CaIrGa6 (P4/mmm)
functional: r²SCAN
bare Drude plasma energy: 5.48 eV
lowest bare plasma energy over all polarisations: 4.83 eV
lowest plasmon energy ħω_pl: 14.40 eV
plasmonic quality factor −ε$_{1}$/ε$_{2}$ at 633 nm: 0.22
solar-weighted absorptance of an optically thick sample: 36 %
visible light transmittance of a 10 nm film: 26 %

pyrochlore Bi$_{2}$Ir$_{2}$O$_{7}$
functional: r²SCAN
bare Drude plasma energy: 2.72 eV
solar-weighted absorptance of an optically thick sample: 70 %
visible light transmittance of a 10 nm film: 87 %
mean imaginary part of the interband dielectric function from 800 to 2500 nm: 7.6

Ta2Nb5 (R-3m)
functional: r²SCAN
bare Drude plasma energy: 7.81 eV
lowest plasmon energy ħω_pl: 10.33 eV
plasmonic quality factor −ε$_{1}$/ε$_{2}$ at 633 nm: 0.13
solar-weighted absorptance of an optically thick sample: 31 %
visible light transmittance of a 10 nm film: 27 %
hyperbolic window width: 0.00 eV

SrY$_{3}$Al$_{8}$ (P3m1)
functional: r²SCAN
bare Drude plasma energy: 3.76 eV
lowest bare plasma energy over all polarisations: 3.53 eV
lowest plasmon energy ħω_pl: 13.83 eV
solar-weighted absorptance of an optically thick sample: 40 %
visible light transmittance of a 10 nm film: 20 %
hyperbolic window width: 0.00 eV

Hg2(H2S)(SH) (P1)
functional: r2SCAN+rVV10
bare Drude plasma energy: 2.85 eV
lowest bare plasma energy over all polarisations: 0.43 eV
lowest plasmon energy ħω_pl: 2.00 eV
onset of interband transitions: 1.94 eV
energy width of the transparent range above the plasmon: 0.00 eV
solar-weighted absorptance of an optically thick sample: 66 %

ordered ScIn$_{0.75}$Ga$_{0.25}$ (P4/mmm)
functional: r²SCAN
bare Drude plasma energy: 3.64 eV
lowest bare plasma energy over all polarisations: 3.21 eV
lowest plasmon energy ħω_pl: 13.27 eV
solar-weighted absorptance of an optically thick sample: 47 %
visible light transmittance of a 10 nm film: 25 %
hyperbolic window width: 0.00 eV

Sr$_{2}$CoMnO$_{6}$ (I4/mmm)
functional: r2SCAN+U
bare Drude plasma energy: 2.93 eV
lowest bare plasma energy over all polarisations: 2.88 eV
solar-weighted absorptance of an optically thick sample: 67 %
visible light transmittance of a 10 nm film: 55 %
hyperbolic window width: 0.00 eV
mean imaginary part of the interband dielectric function from 800 to 2500 nm: 3.7

NbRu$_{2}$Zn (P4/mmm)
functional: r²SCAN
bare Drude plasma energy: 4.82 eV
lowest bare plasma energy over all polarisations: 3.65 eV
lowest plasmon energy ħω_pl: 12.82 eV
solar-weighted absorptance of an optically thick sample: 44 %
visible light transmittance of a 10 nm film: 13 %
hyperbolic window width: 0.00 eV

CaIr4B4 (P42/nmc)
functional: r²SCAN
bare Drude plasma energy: 3.97 eV
lowest bare plasma energy over all polarisations: 3.07 eV
lowest plasmon energy ħω_pl: 21.73 eV
solar-weighted absorptance of an optically thick sample: 45 %
visible light transmittance of a 10 nm film: 21 %
hyperbolic window width: 0.00 eV

TaNb$_{2}$Mo$_{2}$ (Cmcm)
functional: r²SCAN
bare Drude plasma energy: 7.03 eV
lowest bare plasma energy over all polarisations: 6.42 eV
lowest plasmon energy ħω_pl: 10.91 eV
plasmonic quality factor −ε$_{1}$/ε$_{2}$ at 633 nm: 0.18
solar-weighted absorptance of an optically thick sample: 33 %
visible light transmittance of a 10 nm film: 19 %

Cu4Te2SeS (I-42m)
functional: r²SCAN
bare Drude plasma energy: 4.49 eV
lowest bare plasma energy over all polarisations: 3.71 eV
lowest plasmon energy ħω_pl: 2.54 eV
energy width of the transparent range above the plasmon: 0.02 eV
plasmonic quality factor −ε$_{1}$/ε$_{2}$ at 633 nm: 3.6
solar-weighted absorptance of an optically thick sample: 29 %

VCr$_{2}$B$_{6}$ (P6/mmm)
functional: r²SCAN
bare Drude plasma energy: 3.59 eV
lowest bare plasma energy over all polarisations: 2.86 eV
lowest plasmon energy ħω_pl: 11.40 eV
plasmonic quality factor −ε$_{1}$/ε$_{2}$ at 633 nm: 0.20
solar-weighted absorptance of an optically thick sample: 41 %
visible light transmittance of a 10 nm film: 24 %

YScAg (I4mm)
functional: r²SCAN
bare Drude plasma energy: 3.43 eV
lowest bare plasma energy over all polarisations: 2.13 eV
lowest plasmon energy ħω_pl: 11.78 eV
solar-weighted absorptance of an optically thick sample: 45 %
visible light transmittance of a 10 nm film: 27 %
hyperbolic window width: 0.00 eV

Hf5Sn3O (P63/mcm)
functional: r²SCAN
bare Drude plasma energy: 3.11 eV
lowest bare plasma energy over all polarisations: 2.46 eV
lowest plasmon energy ħω_pl: 16.16 eV
solar-weighted absorptance of an optically thick sample: 49 %
visible light transmittance of a 10 nm film: 23 %
hyperbolic window width: 0.00 eV

LaZn$_{2}$Al$_{3}$ (C2/m)
functional: r²SCAN
bare Drude plasma energy: 3.58 eV
lowest bare plasma energy over all polarisations: 2.47 eV
lowest plasmon energy ħω_pl: 13.37 eV
plasmonic quality factor −ε$_{1}$/ε$_{2}$ at 633 nm: 0.23
solar-weighted absorptance of an optically thick sample: 34 %
visible light transmittance of a 10 nm film: 15 %

HfNb$_{5}$ (Cmmm)
functional: r²SCAN
bare Drude plasma energy: 6.28 eV
lowest bare plasma energy over all polarisations: 5.84 eV
lowest plasmon energy ħω_pl: 12.97 eV
plasmonic quality factor −ε$_{1}$/ε$_{2}$ at 633 nm: 0.50
solar-weighted absorptance of an optically thick sample: 30 %
visible light transmittance of a 10 nm film: 29 %

antiperovskite Mn₃AgN (Pm-3m)
functional: r²SCAN
bare Drude plasma energy: 2.72 eV
lowest plasmon energy ħω_pl: 12.15 eV
solar-weighted absorptance of an optically thick sample: 55 %
visible light transmittance of a 10 nm film: 28 %
mean imaginary part of the interband dielectric function from 800 to 2500 nm: 15

FeSi-type PdAl
functional: r²SCAN
bare Drude plasma energy: 4.24 eV
lowest plasmon energy ħω_pl: 18.89 eV
plasmonic quality factor −ε$_{1}$/ε$_{2}$ at 633 nm: 0.21
solar-weighted absorptance of an optically thick sample: 43 %
visible light transmittance of a 10 nm film: 35 %
mean imaginary part of the interband dielectric function from 800 to 2500 nm: 33

ScHfCS (P$\bar{3}$m1)
functional: r²SCAN
bare Drude plasma energy: 3.13 eV
lowest bare plasma energy over all polarisations: 0.75 eV
lowest plasmon energy ħω_pl: 20.16 eV
solar-weighted absorptance of an optically thick sample: 56 %
visible light transmittance of a 10 nm film: 42 %
hyperbolic window width: 0.50 eV

Ba$_{2}$Rh$_{3}$PdSb$_{4}$ (P$\bar{4}$m2)
functional: r²SCAN
bare Drude plasma energy: 3.94 eV
lowest bare plasma energy over all polarisations: 2.55 eV
lowest plasmon energy ħω_pl: 12.62 eV
plasmonic quality factor −ε$_{1}$/ε$_{2}$ at 633 nm: 0.26
solar-weighted absorptance of an optically thick sample: 44 %
visible light transmittance of a 10 nm film: 49 %

ZrNb$_{2}$Co (P2$_{1}$/m)
functional: r²SCAN
bare Drude plasma energy: 3.69 eV
lowest bare plasma energy over all polarisations: 2.80 eV
lowest plasmon energy ħω_pl: 18.52 eV
plasmonic quality factor −ε$_{1}$/ε$_{2}$ at 633 nm: 0.18
solar-weighted absorptance of an optically thick sample: 36 %
visible light transmittance of a 10 nm film: 16 %

tau-boride Ta$_{2}$Ni$_{21}$B$_{6}$
functional: r²SCAN
bare Drude plasma energy: 2.74 eV
solar-weighted absorptance of an optically thick sample: 40 %
visible light transmittance of a 10 nm film: 20 %
mean imaginary part of the interband dielectric function from 800 to 2500 nm: 43

Zr$_{4}$AlAs (P4/mcc)
functional: r²SCAN
bare Drude plasma energy: 3.08 eV
lowest bare plasma energy over all polarisations: 2.64 eV
lowest plasmon energy ħω_pl: 17.19 eV
solar-weighted absorptance of an optically thick sample: 43 %
visible light transmittance of a 10 nm film: 22 %
hyperbolic window width: 0.00 eV

YCu2GaAl (Imm2)
functional: r²SCAN
bare Drude plasma energy: 5.88 eV
lowest bare plasma energy over all polarisations: 5.55 eV
lowest plasmon energy ħω_pl: 14.29 eV
plasmonic quality factor −ε$_{1}$/ε$_{2}$ at 633 nm: 0.80
solar-weighted absorptance of an optically thick sample: 36 %
visible light transmittance of a 10 nm film: 44 %

Rh$_{3}$VS$_{4}$ (P$\bar{4}$3m)
functional: r²SCAN
bare Drude plasma energy: 1.92 eV
lowest plasmon energy ħω_pl: 4.10 eV
energy width of the transparent range above the plasmon: 0.00 eV
plasmonic quality factor −ε$_{1}$/ε$_{2}$ at 633 nm: 0.27
solar-weighted absorptance of an optically thick sample: 51 %
visible light transmittance of a 10 nm film: 40 %

Ba$_{2}$Au$_{3}$Ga$_{4}$Sn (P$\bar{4}$m2)
functional: r²SCAN
bare Drude plasma energy: 4.28 eV
lowest bare plasma energy over all polarisations: 2.91 eV
lowest plasmon energy ħω_pl: 11.42 eV
plasmonic quality factor −ε$_{1}$/ε$_{2}$ at 633 nm: 0.30
solar-weighted absorptance of an optically thick sample: 38 %
visible light transmittance of a 10 nm film: 28 %

Mg$_{5}$IrAu (P4/mmm)
functional: r²SCAN
bare Drude plasma energy: 5.77 eV
lowest bare plasma energy over all polarisations: 5.31 eV
lowest plasmon energy ħω_pl: 12.56 eV
plasmonic quality factor −ε$_{1}$/ε$_{2}$ at 633 nm: 0.83
solar-weighted absorptance of an optically thick sample: 31 %
visible light transmittance of a 10 nm film: 31 %

SrCu$_{2}$Zn$_{4}$ (I4/mmm)
functional: r²SCAN
bare Drude plasma energy: 5.30 eV
lowest plasmon energy ħω_pl: 12.15 eV
plasmonic quality factor −ε$_{1}$/ε$_{2}$ at 633 nm: 0.20
solar-weighted absorptance of an optically thick sample: 35 %
visible light transmittance of a 10 nm film: 26 %
hyperbolic window width: 0.00 eV

Sc2TiP3 (C2/m)
functional: r²SCAN
bare Drude plasma energy: 3.87 eV
lowest bare plasma energy over all polarisations: 3.79 eV
lowest plasmon energy ħω_pl: 18.37 eV
solar-weighted absorptance of an optically thick sample: 54 %
visible light transmittance of a 10 nm film: 31 %
hyperbolic window width: 0.00 eV

Hf$_{2}$NiSi (P2$_{1}$/m)
functional: r²SCAN
bare Drude plasma energy: 3.60 eV
lowest bare plasma energy over all polarisations: 2.86 eV
lowest plasmon energy ħω_pl: 18.06 eV
plasmonic quality factor −ε$_{1}$/ε$_{2}$ at 633 nm: 0.22
solar-weighted absorptance of an optically thick sample: 45 %
visible light transmittance of a 10 nm film: 36 %

Cu6Au5Si (Immm)
functional: r²SCAN
bare Drude plasma energy: 6.12 eV
lowest bare plasma energy over all polarisations: 5.28 eV
plasmonic quality factor −ε$_{1}$/ε$_{2}$ at 633 nm: 1.4
solar-weighted absorptance of an optically thick sample: 25 %
visible light transmittance of a 10 nm film: 37 %
hyperbolic window width: 0.00 eV

Sr$_{2}$AgAl$_{3}$ (Cm)
functional: r²SCAN
bare Drude plasma energy: 3.51 eV
lowest bare plasma energy over all polarisations: 2.56 eV
lowest plasmon energy ħω_pl: 11.70 eV
solar-weighted absorptance of an optically thick sample: 42 %
visible light transmittance of a 10 nm film: 23 %
hyperbolic window width: 0.00 eV